At the rev-vdW-DF2 level, the reaction Ru(PhEt)* → Ru(cyclo[C(CH2CH2)CHCHCHCHCH])* + H* on Ru(10-15) precovered with 13.3 O per nm² (1.35 nm² cell, PhEt: ethylbenzene) (remark: this method missed its lab check on clean surfaces' barriers; the surface itself rearranges; the search may have missed a lower arrangement of the layer; it binds differently on the clean surface) shows a change in apparent activation energy relative to the clean surface, both measured from the gas phase of 3.41 eV.